Calculated properties

## atomic H adsorbed on bare α-quartz SiO2(0001), closed by siloxane bridges, coverage 0.70 per nm²
rev-vdW-DF2//r2SCAN+rVV10 results
remark: not checked against measurements
binding energy to the surface (negative if bound): -0.06 eV
E$_{ad}$ referenced to 0.5 H$_2$: 2.37 eV

## bare Al(111), F atom (bonded to Al of the surface) of adsorbed atomic F, coverage 0.91 per nm²
r2SCAN+rVV10 results
distance from adsorbate F to the bonded surface Al atom: 1.68 Å
height relative to the topmost heavy atom of the surface before adsorption: 2.1 Å

## amorphous InGaZnO4 (cooled at 3 K/ps), O atom (bonded to 2 Ga and 1 Zn; 2.81 Å from the defect) at an O vacancy holding two H (charge +2; as one H on metal and a hydroxyl; the missing O was bonded to 1 In, 1 Ga and 2 Zn; nearest metals Ga at 1.9 Å, Zn at 2.1 Å, Zn at 2.5 Å, In at 2.6 Å and Ga at 3.5 Å)
LAK on r2SCAN geometries results
remark: such values missed their lab check; a learned potential made the glass; includes a lasting rearrangement of the glass
¹⁷O quadrupolar coupling constant C_Q: 3.60 MHz

## gaseous SiBr(NMe2), name: bromo(dimethylamido)silicon
ωB97M-V//ωB97X-D3(BJ) results
spin multiplicity of the lowest electronic state: 1

## O-site N dopant in amorphous InGaZnO (In/Ga/Zn = 1/2/1), charge -1, as a nitride ion, with N bonded to Ga at 1.88 Å, Ga at 1.89 Å, Zn at 2.05 Å, In at 2.11 Å
r2SCAN results
remark: a learned potential made the glass
harmonic wavenumber of the highest localised defect vibration (host immobilised): 696 1/cm
QTAIM charge of that N atom: -1.59 e

## HfN (Fm$\bar{3}$m), in tension along [100], other stresses relaxed
r2SCAN results
remark: past the first instability in r2SCAN
true stress in tension at 8.8% strain: 30.4 GPa
true stress in tension at 10% strain: 31.0 GPa
true stress in tension at 11% strain: 31.1 GPa
true stress in tension at 12.5% strain: 30.8 GPa
true stress in tension at 15% strain: 29.9 GPa

## InAs (space group F-43m) doped with Mg to 1.1×10²¹ cm⁻³ (6.25% substitution of In), periodic array of neutral dopants, at the undoped r2SCAN+rVV10 lattice, no spin-orbit coupling
HSE06 on r2SCAN geometries results
remark: not checked against measurements
Fermi level depth below the valence band maximum (undoped host, rigid-band approximation, same hole concentration): 0.295 eV
Fermi-level DOS of the undoped crystal in the rigid-band approximation (RBA) at the same hole density p: 6e+21 per eV per cm³

## the gas-phase dissociative electron attachment e⁻ + Zn(OiPr)2 → Zn(OiPr) + OiPr⁻
B2GP-PLYP-D3(BJ)//ωB97X-D3(BJ) results
remark: not checked against measurements
thermodynamic threshold energy at 0 K: 1.93 eV

## GaN, substitutional osmium impurity at the gallium site, net spin 2 μB at charge +3 and 1 μB at charge +2
r2SCAN results
remark: such energies were too low in their lab check
classical (Franck-Condon) emission energy for radiative electron capture at charge +3: 1.83 eV
vertical photoionization energy for hole emission from charge state +3: 0.54 eV

## thulium-doped tetragonal ZrO$_2$ (space group P42/nmc) with Tm on 12.5% of its cation sites and compensating vacancies on 3.12% of its O sites, stress-free, one quasi-random Zr28Tm4O62 cell
PBEsol results
remark: not checked against measurements
direction-averaged optical permittivity: 5.41

## bixbyite In$_2$O$_3$ (Ia$\bar{3}$), substitutional calcium impurity at the indium site, charge +1, spin 1, on the In site with 6 O at a mean 2.18 Å, about Ci symmetry, nucleus: O with 2 In at 2.15 to 2.23 Å and 1 Ca at 2.37 Å, with the most spin, mean of 2 alike
HSE06 results
remark: a lower, rearranged state exists
p contribution to the site's PAW-sphere spin magnetisation: 0.617 electrons

## gas-phase reaction PdCp(allyl) → Pd(allyl) + Cp
a collision-limit estimate on CCSD(T)//PBE0-D3(BJ) results
remark: not checked against measurements
log10 of an upper bound on the high-pressure rate constant in s⁻¹ at 200 °C: -17.7
log10 of an upper bound on the high-pressure rate constant in s⁻¹ at 300 °C: -11.0
log10 of an upper bound on the high-pressure rate constant in s⁻¹ at 400 °C: -6.3

## pair of neutral Fe and Ba atoms in vacuum, lowest electronic state found, relative to the separate atoms
scalar-relativistic LDA results
remark: not checked against measurements
pair potential V(r) at r = 1.3 Å: 30.11 eV
pair potential V(r) at r = 1.4 Å: 17.18 eV
pair potential V(r) at r = 1.5 Å: 9.073 eV
pair potential V(r) at r = 1.6 Å: 4.093 eV
pair potential V(r) at r = 1.8 Å: -0.553 eV
pair potential V(r) at r = 2 Å: -2.074 eV

## CoSi$_2$/O/CoSi$_2$ stack (fluorite (111) leads, both Si-terminated, 14.7 O atoms/nm²), listed from the bottom up, close-packed rows parallel, the two leads twinned
PBEsol + Landauer transport results
remark: the same calculation in r2SCAN missed its lab check on sharp joins of pure metals; an idealized interface
resistance–area product (RA): 42.9 fΩ m²
average electron reflection coefficient: 97.3 %
specific Landauer conductance (per unit area): 0.02268 ×10¹⁵ S/m²

## CH$_2$CHC(ads) on TiSi(210) (Si-term., b < c < a)
RPBE//rev-vdW-DF2 results
remark: the same calculation in rev-vdW-DF2 missed its lab check
formation energy with CH$_4$(g) and H$_2$(g) as reference states: 4.03 eV

## 1,3-CHD* → cyclo[CH$_2$CHCHCHCHCH]* + H* on the Ru(10$\bar{1}$1) surface, chd: 1,3-cyclohexadiene
r2SCAN+rVV10//rev-vdW-DF2 results
remark: the same calculation in rev-vdW-DF2 missed its lab check
E$_a$ from the adsorbed reactant: 0.03 eV
transition-state energy relative to the gas-phase reactant: -3.15 eV

## CoCp2 adsorbed on bare monoclinic HfO2(-111), coverage 0.76 per nm², intact
r2SCAN+rVV10 results
shortest C(adsorbate)-Hf(surface) bond length: 2.97 Å
largest adsorption-induced change in Co-C bond length: -0.067 Å
largest change in carbon-carbon bond length on adsorption: 0.027 Å

## amorphous InGaZnO_x (In/Ga/Zn molar ratio 2/2/1), O atom (bonded to 3 In and 1 Ga at 1.97 to 2.37 Å), defect-free, quenched sample 8
HSE06 on r2SCAN geometries results
remark: such values missed their lab check; a learned potential made the glass
¹⁷O quadrupolar coupling constant C_Q: -1.29 MHz

## the reaction Rh(cyclo[C(CH2)CHCHCHCH])(chd)* → Rh(chd)* + cyclo[C(CH2)CHCHCHCH]* on Rh(211), chd: 1,3-cyclohexadiene
harmonic transition-state theory on optB88-vdW//rev-vdW-DF2 results
remark: the same calculation in rev-vdW-DF2 missed its lab check on barriers; no saddle, as the path falls straight to the products
log₁₀(k_−1/s⁻¹), reverse step, per site with θ = 1 for each reacting adsorbate, T = 300 °C: 5.0

## amorphous Ta$_2$O$_5$ with 4.7 OH per 100 Å² of surface, reaction C4H12NSi* + H2 → C4H13NSi + H* at a full inhibitor layer of bis(dimethylamino)dimethylsilane (bound by SiMe2(NMe2)2 + H* → SiC4H12N* + C2H7N; 3.1 per nm²), 1.27 nm² cell, gas at 10 Pa
transition-state theory on ωB97M-V//r2SCAN+rVV10 results
remark: r2SCAN+rVV10 missed its lab check on layers' densities and losses; from a constrained structure, not a true saddle; one patch of a glass that a learned potential made; the slab has a lower form; with estimated vibrations
lg(k/s⁻¹) for the reaction starting from the adsorbed state, 250 °C: -15.0

## wurtzite BeO (P6$_3$mc), substitutional carbon impurity at the beryllium site
DD-RSH-CAM results
remark: a charge may not be stable
zero-phonon line for hole capture in charge state +1: 6.51 eV
reorganization energy for hole capture by the q = +1 defect: 3.03 eV
mean phonon energy of the q → q + 1 hole-capture transition with q = +1: 80 meV
Huang–Rhys factor (lower bound) for hole capture in the +1 charge state: 37.8
classical NMP hole-capture barrier (initial charge state +1): 1.00 eV
peak emission energy E$_{em}$ for hole capture at charge +1 (if radiative): 3.48 eV

## gas-phase dissociative electron attachment e⁻ + Ti(NH2)3(NMe2) → Ti(NH2)2(NMe2) + NH2⁻
B2GP-PLYP-D3(BJ)//ωB97X-D3(BJ) results
remark: not checked against measurements
thermodynamic threshold energy at 0 K: 3.16 eV

## amorphous InGaZnO_x (In/Ga/Zn molar ratio 2/1/3), O atom (bonded to 2 In and 2 Zn at 1.94 to 2.28 Å), defect-free, quenched sample 1
HSE06 on r2SCAN geometries results
remark: such values missed their lab check; a learned potential made the glass
¹⁷O quadrupolar coupling constant C_Q: 1.66 MHz

## gas-phase ion-pair formation e⁻ + SeH(OMe) → SeH⁻ + OCH3⁺ (rearranged) + e⁻
CCSD(T)//ωB97X-D3(BJ) results
remark: not checked against measurements
thermodynamic threshold energy at 0 K: 7.20 eV